WOF3 on the Si-terminated tetragonal WSi2(112) surface at an initial O coverage of 12.1 atoms/nm², 1.24 nm² of surface per periodic cell
functional: rev-vdW-DF2
remark: the surface itself rearranges; the layer rearranges into a higher form than its reference, and a lower one may exist; may include a further rebuilding of the surface
shortest bond from adsorbate W to surface Si: 2.39 Å
shortest bond from adsorbate W to surface W: 3.39 Å
shortest bond from adsorbate F to surface Si: 1.73 Å
shortest bond from adsorbate O to surface Si: 1.73 Å
longest W-F bond length within the adsorbate: 2.30 Å
W-O bond length within the adsorbate: 1.84 Å

monoclinic gallium sesquioxide, complex of a tin-on-gallium substitution and a magnesium-on-gallium substitution (SnGa–MgGa), charge +1, spin 1/2, on the Ga site with 6 O at a mean 2.00 Å and the Ga site with 6 O at a mean 2.00 Å, about C1 symmetry, nucleus: Mg with 6 O at 1.98 to 2.12 Å, part of the defect, 2.12 Å from the atom with the most spin
functional: HSE
remark: the isotropic part lacks core polarization
isotropic ²⁵Mg hyperfine coupling a: 2.08 MHz
axial ²⁵Mg hyperfine coupling b (A∥ = a + 2b): -0.29 MHz

amorphous SiO2 with 4.1 × 10¹⁴ OH groups/cm², reaction O-H* + O-Al(NMe2)2* → (O)2Al(NMe2)* + HNMe2 (later ligand exchange; following O-H* + Al(NMe2)3 → O-Al(NMe2)2* + HNMe2; the grafted Al is bonded to one O and one OH of the surface), calculated in a cell of 1.45 square nanometers
functional: r2SCAN+rVV10
remark: may be largely strain; one patch of a glass that a learned potential made
highest occupied level of the slab (after the step, with any gaseous product gone, relative to vacuum): -7.12 eV
lowest unoccupied level of the slab (after the step, with any gaseous product gone, relative to vacuum): -1.57 eV
change in the cell's outward dipole (after the step, with any gaseous product gone, from the surface before the step): 0.17 e Å

bare Ni(111), ordered monolayer of the thiol C10H5F17S (R-SH → RS* + ½ H2, R = 1H,1H,2H,2H-perfluorodecyl), 2.4 molecules per nm², 1 per cell
functional: rev-vdW-DF2
remark: not checked against measurements
reaction energy per molecule (from the uncoated surface and the gas, negative if favourable): -2.39 eV
reaction energy per area (from the uncoated surface and the gas, negative if favourable): -5.7 eV/nm²
work function of the uncoated surface: 5.37 eV

clean (001)-oriented monoclinic HfO2 surface, C atom (in C4H10Al; bonded to 3 H and C; one of 2 alike) of reacted AlEt3 (split into C4H10Al (on Hf and O) and C2H5 (on Hf)), 0.95 nm⁻² coverage
functional: r2SCAN+rVV10
remark: the surface is metastable, as it has a lower form; other products may be lower
shortest bond length C-H: 1.09 Å
longest bond length C-H: 1.10 Å
bond length C-C: 1.54 Å
height above the adsorbate-free surface's top heavy atom: 2.7 Å

luzonite Ga3AlAs4 (P-43m), Bi on Ga's site, an ordered alloy
functional: G₀W₀@r2SCAN + r2SCAN relaxation energies
remark: spin-orbit coupling matters here, and is left out; not converged with the cell's size; not checked against measurements
transition level above valence band (+1/0): 0.87 eV

Si2N2O (Cmc21), Al on Si's site next to P on Si's site, in its lowest form at each charge
functional: HSE
remark: the supercell may bias an open shell's anisotropy; not checked against measurements
change in formation energy at a hydrostatic volume change of -1.5% (charge +1, Fermi level at the valence band top): -13 meV
change in formation energy at a hydrostatic volume change of +1.5% (charge +1, Fermi level at the valence band top): -1 meV
change in formation energy at -2% biaxial strain in the (001) plane (charge +1, Fermi level at the valence band top): -88 meV
change in formation energy at +2% biaxial strain in the (001) plane (charge +1, Fermi level at the valence band top): -36 meV
change in formation energy at -1% strain under uniaxial stress along [100] (charge +1, Fermi level at the valence band top): 0 meV
change in formation energy at +1% strain under uniaxial stress along [100] (charge +1, Fermi level at the valence band top): -7 meV

GeO2/Ge(001) (model 2), Ge atom (bonded to 3 Ge at 2.55 to 2.64 Å; 0.0 Å from the defect's centre; 0.3 Å into the amorphous GeO2 from the interface) at a Ge dangling bond (backed by three Ge) (charge -1; 0.3 Å into the amorphous GeO2 from the interface) in a stack
functional: PBEsol ΔSCF on HSE06 geometries
remark: atoms' shifts narrowly missed their lab check; one small model of the interface
core-level Ge 2p binding-energy shift (relative to the same atom without the defect): -0.82 eV
initial-state part of the Ge 2p shift (relative to the same atom without the defect): -0.83 eV
final-state (screening) part of the Ge 2p shift (relative to the same atom without the defect): 0.01 eV

single silicon atom on the (100) face of niobium
functional: transition-state theory on PBEsol with r2SCAN+rVV10's prefactor
remark: the same calculation in r2SCAN+rVV10 missed its lab check on barriers
rate per path of hopping in the easiest direction (25 °C): 5.7e-19 s⁻¹
rate per path of hopping in the easiest direction (100 °C): 1e-12 s⁻¹
rate per path of hopping in the easiest direction (250 °C): 1.4e-05 s⁻¹
rate per path of hopping in the easiest direction (400 °C): 0.13 s⁻¹

Al-site P at the coincidence interface of IrAl(110) on O-terminated α-quartz SiO2(0001), interfacial solute density of one atom per 1.27 nm², 10:6 surface cells in coincidence at 0°, SiO2 side strained by 1.4% and -0.6%
functional: GGA-PBEsol
remark: not checked against measurements; an idealized interface, with no sites tried inside the SiO2; the partner has distorted
segregation energy from a substitutional site in bulk IrAl (negative if bound) (most stable site): -2.53 eV

reactant complex of the gas-phase protolysis MgCp2 + CH3OH → Mg(CH3O)Cp + CpH, 2S+1 = 1
functional: ωB97X-D3(BJ)
entropy at 298 K and 1 bar relative to the separated reactants: -139.3 J/(mol K)
total Hirshfeld charge on the first reactant's atoms: -0.12 e

Ge(100)-(2×1), with one H on each dimer atom, surface Ge atom (bonded to 3 Ge, and to Cl of the adsorbate; 0.1 Å below the adsorbate-free surface's top heavy atom) beside the adsorbed product of the step Ge-H* + BCl3 → Ge-Cl* + BHCl2, coverage 0.78 per nm²
functional: r2SCAN on r2SCAN+rVV10 geometries
remark: the product may have lower forms
Bader charge of Ge (ground state): 0.45 e
Bader charge of Ge (with the core hole, counting its charge): 0.20 e

InGaZnO4 (P2/m), N on O's site next to Sn on In's site, with its cations ordered, on the In site with 6 O neighbours at a mean 2.19 Å and the O site with 1 Ga + 3 In neighbours at a mean 2.15 Å, net spin 1 μB at charge +1 and 0 μB at charge 0
functional: r²SCAN
remark: the pair isn't bound at some charges
mass-weighted displacement ΔQ between the charge states (+1/0): 2.36 amu^½ Å
largest displacement of an atom between the charge states (+1/0): 0.13 Å

Rh (Fm-3m), Y migration by the vacancy mechanism, on Rh's site, paired with a vacancy of Rh
functional: r²SCAN
Bader charge of Y (in the lowest state): 1.62 e
magnetic moment of Y (in the lowest state): 0 μB
relaxation volume (in the lowest state): 4.6 Å³
shortest Y-Rh distance (in the lowest state): 2.67 Å

clean TiN(100) surface, ordered monolayer of the alcohol C12H26O (R-OH → RO* + ½ H2, R = dodecyl), 3.74 × 10¹⁴ molecules/cm², 1 per cell
functional: BEEF-vdW on rev-vdW-DF2 geometries
remark: this kind of calculation missed its lab check; such changes were mostly too negative
change in work function on coating: 0.11 eV

Si(111) slab with I surface coverage of 11.7 atoms per square nanometre, built from the bare (2×2) surface with adatoms and rest atoms, reaction I(g) → I(surface), simulation cell with a 1.53 nm² cross-section parallel to the surface
functional: r2SCAN+rVV10
remark: this method missed its lab check on metals; a rebuilt layer, which a real surface needn't reach
mean reaction energy (from zero up to this coverage): -2.20 eV

atomic I adsorbed on Ru(0001) precovered with 6.9 CH3 per nm², 1.02 nm² cell
functional: rev-vdW-DF2
shortest bond from adsorbate I to surface Ru: 2.72 Å

Sc- and V-codoped o-HfO2 (Pca2₁), Sc at 9.38% and V at 9.38% of the cation sublattice, stress-free, one Hf26Sc3V3O64 SQS, homogeneous ferroelectric reversal, oxygen shifting across the cation planes via the Pbcm phase
functional: r²SCAN
remark: the same calculation in r2SCAN+rVV10 missed its lab check; real films switch at far lower fields
intrinsic coercive field from the path's steepest slope (forward): 16.1 MV/cm
intrinsic coercive field from the path's steepest slope (backward): 15.0 MV/cm

amorphous-phase GeSe, one H2 molecule, single-cell bottleneck, center-to-nearest-atom distance 2.4 Å in the pristine glass, closest approach 2.49 Å between H and Se
functional: r2SCAN+rVV10
remark: not checked against measurements; a learned potential made the glass; the top is approximate, as no saddle converged
barrier to permeation (highest point of the easiest path through the glass, relative to the free gas): 0.30 eV
barrier to diffusion (highest point of the easiest path through the glass, relative to the lowest site): 0.43 eV
zero-point correction to the barrier to permeation: 0.08 eV

palladium in place of an ruthenium atom in amorphous Ru72B28, avg. over sites
functional: r²SCAN
remark: not checked against measurements; a learned potential made the glass
substitution energy (against bulk Pd and bulk Ru): 0.37 eV

metathesis reaction CuI + BCl3 → CuCl + BCl2I in the gas phase
functional: collision-limit rate theory on CCSD(T)//ωB97X-D3(BJ)
remark: not checked against measurements; no saddle was found, and the real rate may be far lower
log10 of an upper bound on the rate constant in cm³ molecule⁻¹ s⁻¹ (100 °C, high-pressure limit): -18.2
log10 of an upper bound on the rate constant in cm³ molecule⁻¹ s⁻¹ (200 °C, high-pressure limit): -16.2
log10 of an upper bound on the rate constant in cm³ molecule⁻¹ s⁻¹ (300 °C, high-pressure limit): -14.9
log10 of an upper bound on the rate constant in cm³ molecule⁻¹ s⁻¹ (400 °C, high-pressure limit): -14.0

amorphous oxide with a metal composition of In:Ga:Zn = 2:3:1, O atom (bonded to 1 In and 2 Ga; 2.94 Å from the defect) at an O vacancy holding one H (charge +1; as H on metal; the missing O was bonded to 2 In and 2 Ga; nearest metals Ga at 1.9 Å, In at 2.3 Å, Ga at 2.5 Å, In at 2.8 Å and Ga at 3.6 Å)
functional: r²SCAN
remark: such values missed their lab check; a learned potential made the glass
quadrupole coupling C_Q of ¹⁷O: 5.80 MHz
field-gradient asymmetry η: 0.17

rock-salt magnesium monoxide, complex of a boron-on-magnesium substitution and an aluminum-on-magnesium substitution (BMg–AlMg), charge +1, spin 1/2, about Cs symmetry, nucleus: O with 5 Mg at 1.96 to 2.05 Å, 2.76 Å from the atom with the most spin
functional: r2SCAN on HSE06 geometries
remark: in a test radical the isotropic part was over 25% off the all-electron value
isotropic ¹⁷O hyperfine coupling a: -43.2 MHz
axial ¹⁷O hyperfine coupling b (A∥ = a + 2b): -4.78 MHz

alpha-Al2O3 (R-3c), Hf on Al's site next to a vacancy of Al, charge 0, spin 1, about C1 symmetry
functional: HSE
net spin on all the Al atoms: -0.03 electrons
net spin on all the Hf atoms: 0.00 electrons
net spin on all the O atoms: 2.03 electrons

cubic InAl3P4 (#215), zinc-on-aluminum substitution (ZnAl), atomically ordered alloy
functional: r2SCAN with HSE06 band edges
remark: a charge may not be stable; the host's gap may be too narrow; this method missed its lab check
transition level above valence band (+1/0): 0.18 eV
transition level below conduction band (+1/0): 2.22 eV

short-circuited SrRuO3/PbTiO3/SrRuO3 (001) capacitor with a tetragonal P4mm film and RuO2-terminated electrodes, t = 17 cation planes, PbO termination, cubic SrRuO3 perovskite electrodes at the film's in-plane lattice constant, abrupt monodomain slab, complete Ca substitution of the film's top terminal cation plane, P toward the top, planes counted from the bottom
functional: r2SCAN+rVV10
remark: not checked against measurements
mean cation Bader charge in cation plane 7: 1.44 e
mean cation Bader charge in cation plane 8: 2.31 e
mean cation Bader charge in cation plane 9: 1.44 e
mean cation Bader charge in cation plane 10: 2.31 e
mean cation Bader charge in cation plane 11: 1.44 e
mean cation Bader charge in cation plane 12: 2.31 e

amorphous Ga-Zn oxide (Ga:Zn = 5:1), Ga atom (bonded to 4 O; 2.81 Å from the defect) at an O vacancy (charge 0; the missing O was bonded to 2 Ga and 1 Zn; nearest metals Ga at 1.4 Å, Ga at 1.6 Å, Zn at 2.3 Å, Ga at 2.8 Å and Ga at 3.2 Å)
functional: LAK on r2SCAN geometries
remark: such values missed their lab check; a learned potential made the glass
quadrupole coupling C_Q of ⁷¹Ga: 24.1 MHz

GaAs(100)-(2×2), ending in As dimers with one H each, C atom (in C5H16NSi, which has no bond to the surface; bonded to 3 H and N; one of 2 alike) of reacted SiMe3(NMe2) (turned into C5H16NSi (with H from the slab, with no bond to the surface)), 0.78 nm⁻² coverage
functional: PBEsol ΔSCF on r2SCAN+rVV10 geometries
remark: not checked against measurements; other products may be lower
core-level C 1s binding-energy shift (relative to C bonded to 3 H and N in gaseous SiMe3(NMe2)): 0.46 eV

ZrBr3 on the Al-terminated (110) surface of D0₂₃ ZrAl3
functional: optB88-vdW//rev-vdW-DF2
remark: the same calculation in rev-vdW-DF2 missed its lab check
adsorption energy (negative if bound): -3.04 eV
formation energy (against Zr(s), HBr(g) and H2(g)): -6.01 eV

bare Mo(110) surface, surface Mo atom (bonded to 10 Mo, and to 2 C and Pt of the adsorbate; 0.1 Å above the adsorbate-free surface's top heavy atom) beside intact adsorbed Pt(MeCp)Me3, 0.89 nm⁻² coverage
functional: PBEsol ΔSCF on r2SCAN+rVV10 geometries
remark: its lab check passed, but had no case like this; partly dissociated, with a bond stretched by over 18%
core-level Mo 3d5/2 binding energy (from the Fermi level, calibrated to one measured line): 227.96 eV
core-level Mo 3d5/2 binding-energy shift (relative to the substrate's own line): 0.06 eV

the first transition state in the aqueous cleavage of the Ta-O bond of TaO(OH)2-OTaO(OH)2 (a cluster model of Ta2O5) by H3PO4, no further explicit waters, etchant at 1 mol/L, a path on which the metal first binds the new group; at this point: Ta-O forms
functional: ωB97M-V/SMD//B3LYP-D4
Ta-O Wiberg bond order (bond to the leaving group): 0.86
intrinsic atomic orbital charge on the central Ta: 2.04 e
intrinsic atomic orbital charge on the leaving O: -0.81 e
Ta-O Wiberg bond order (forming bond): 0.03

amorphous In-Ga-Zn oxide (In:Ga:Zn = 5:1:3), O atom (of a hydroxyl; neighbours Zn at 2.02 Å (which has 4 O), Zn at 2.03 Å (4 O), Zn at 2.08 Å (4 O); H at 0.997 Å; 1.0 Å from the defect) at interstitial H (charge +1; as a hydroxyl; nearest metals Zn at 2.3 Å, Zn at 2.4 Å, Zn at 2.6 Å, In at 2.8 Å and Zn at 3.0 Å), 1 eV broadening, energy scale calibrated to ZnO's measured peak
functional: r2SCAN with a full core hole
remark: not checked against measurements; a learned potential made the glass
peak cross-section of the O K-edge absorption (1st of 2 peaks): 1.05 Mb
peak cross-section of the O K-edge absorption (2nd of 2 peaks): 1.65 Mb